Calculated properties

[rev-vdW-DF2] N/Mo(100) penetration TS, the most weakly bound atom of an adsorbed layer of 10.1 N atoms/nm² (8 per cell), with the others left on the surface, between its most stable site up to 2.15 Å deep and that 2.15 to 4.3 Å deep: vibrational wavenumber of N in the frozen host (lower of two modes normal to the path) = 603 cm-1, higher of the two N vibrational frequencies perpendicular to the path (host atoms fixed) = 665 cm-1